Crystal & Symmetry & Functional & Result \\
\hline
tetragonal CuGaSiSe$_{4}$ & I$\bar{4}$ & r2SCAN & hole mass (in the ab plane) 1.2 m_e; hole mass (along c) 1.2 m_e \\
orthorhombic AlBS$_{3}$ & Cmc2$_{1}$ & r2SCAN+rVV10 & hole mass (along a) 0.42 m_e; hole mass (along c) 5.0 m_e; hole mass (along b) 32 m_e \\
monoclinic KLiFe$_{2}$Cl$_{8}$ & C2/m & r2SCAN+U+rVV10 & hole mass (along b) 2.0 m_e; hole mass (at 2° from a) 7.5 m_e \\
C4H22Cl3NdO10 & P-1 & r2SCAN+rVV10 & hole mass (along a) 3.0 m_e \\
rhombohedral TlCrS$_{2}$ & R3m & r2SCAN & hole mass (in the ab plane) 1.5 m_e; hole mass (along c) 0.28 m_e \\
monoclinic Ag$_{2}$MnF$_{8}$ & C2/m & r2SCAN+U & hole mass (along c) 1.8 m_e; hole mass (along b) 2.2 m_e \\
TlLuTe2 & R-3m & r2SCAN+rVV10 & hole mass (in the ab plane) 0.29 m_e; hole mass (along c) 0.14 m_e \\
ZnSiF6 & P-31c & r2SCAN & hole mass (in the ab plane) 5.7 m_e; hole mass (along c) 5.3 m_e \\
monoclinic Tl$_{3}$Nd$_{2}$PmSe$_{6}$ & C2/m & r2SCAN+rVV10 & hole mass (normal to the ab plane) 0.19 m_e; hole mass (along b) 0.38 m_e; hole mass (along a) 0.38 m_e \\
Na2CaThF8 & I-4m2 & r2SCAN & hole mass (in the ab plane) 4.8 m_e; hole mass (along c) 2.9 m_e \\
orthorhombic CsLiGd$_{2}$O$_{4}$ & Cmcm & r2SCAN & hole mass (along c) 3.4 m_e; hole mass (along a) 4.8 m_e; hole mass (along b) 31 m_e \\
monoclinic Pb$_{2}$(PO$_{4}$)I & P2$_{1}$/c & r2SCAN & hole mass (along b) 1.7 m_e; hole mass (at 15° from [10−1]) 4.2 m_e; hole mass (at 11° from [101]) 9.9 m_e \\
tetragonal KPuF$_{4}$ & P4/mmm & r2SCAN & hole mass (in the ab plane) 47 m_e \\
Rb2VI4Cl2 & C2/m & r2SCAN+U+rVV10 & hole mass (along b) 0.58 m_e; hole mass (along c) 0.68 m_e; hole mass (normal to the bc plane) 7.0 m_e \\
monoclinic K$_{2}$Cr$_{2}$AsSe$_{6}$ & C2/m & r2SCAN+rVV10 & hole mass (along b) 0.65 m_e; hole mass (along a) 0.72 m_e; hole mass (normal to the ab plane) 8.9 m_e \\
rhombohedral MgAl$_{4}$VO$_{8}$ & R3m & r2SCAN+U & hole mass (in the ab plane) 22 m_e \\
monoclinic Tb$_{2}$Te$_{4}$O$_{11}$ & C2/c & r2SCAN & hole mass (at 7° from c) 1.1 m_e; hole mass (along b) 4.4 m_e; hole mass (at 7° from the normal to the bc plane) 5.8 m_e \\
monoclinic LaAu$_{2}$(SO$_{4}$)$_{4}$ & C2/m & r2SCAN & hole mass (at 11° from [101]) 5.0 m_e; hole mass (along b) 5.2 m_e; hole mass (at 8° from [10−1]) 35 m_e \\
perovskite NdRhO$_{3}$ & - & r2SCAN & hole mass (along b) 1.3 m_e; hole mass (along a) 2.8 m_e; hole mass (along c) 3.1 m_e \\
monoclinic sodium hexafluorovanadate(III) & P2$_{1}$/c & r2SCAN+U & hole mass (at 22° from the normal to the bc plane) 41 m_e \\
monoclinic PbBOF$_{3}$ & P2$_{1}$/c & r2SCAN+rVV10 & hole mass (at 12° from [101]) 1.7 m_e; hole mass (along b) 3.0 m_e; hole mass (at 13° from [10−1]) 5.6 m_e \\
C12H12Cu2N8 & P21/c & r2SCAN+rVV10 & hole mass (at 11° from [10−1]) 9.6 m_e; hole mass (along b) 15 m_e \\
monoclinic CaPbCdO$_{2}$Cl$_{2}$ & Cm & r2SCAN & hole mass (at 5° from the normal to the ab plane) 1.1 m_e; hole mass (along b) 2.3 m_e; hole mass (at 5° from a) 5.6 m_e \\
triclinic ZnInAlTe$_{2}$Se$_{2}$ & P1 & r2SCAN+rVV10 & hole mass (at 14° from [1−11]) 0.18 m_e; hole mass (at 9° from a) 0.89 m_e; hole mass (at 18° from the normal to the ac plane) 3.9 m_e \\
C10H14Cl2N4OZn & P-1 & r2SCAN+rVV10 & hole mass (at 4° from [011]) 7.6 m_e \\
triclinic ordered Ge$_{0.4375}$Si$_{0.5625}$ & P1 & r2SCAN & hole mass (at 23° from [1−11]) 0.26 m_e; hole mass (at 6° from [011]) 0.29 m_e; hole mass (at 9° from the normal to the bc plane) 0.34 m_e \\
monoclinic KLiBaCl$_{4}$ & P2$_{1}$/m & r2SCAN+rVV10 & hole mass (along b) 0.56 m_e; hole mass (at 8° from the normal to the ab plane) 15 m_e; hole mass (at 8° from a) 16 m_e \\
triclinic SrZnCo(PO$_{4}$)$_{2}$ & P$\bar{1}$ & r2SCAN+U & hole mass (at 7° from b) 27 m_e; hole mass (at 14° from a) 44 m_e \\
Rb2LaNdS4 & P2/m & r2SCAN+rVV10 & hole mass (along a) 0.88 m_e; hole mass (along b) 0.91 m_e; hole mass (normal to the ab plane) 4.0 m_e \\
monoclinic Li$_{3}$(NH)(NH$_{2}$) & Pm & r2SCAN & hole mass (along b) 0.77 m_e; hole mass (along a) 5.5 m_e \\
monoclinic yttrium dioxycarbonate & C2/c & r2SCAN & hole mass (at 19° from a) 3.6 m_e; hole mass (along b) 4.5 m_e; hole mass (at 19° from the normal to the ab plane) 5.0 m_e \\
monoclinic PaSbS$_{4}$ & C2/m & r2SCAN+rVV10 & hole mass (at 12° from c) 0.38 m_e; hole mass (along b) 0.97 m_e; hole mass (at 12° from the normal to the bc plane) 2.2 m_e \\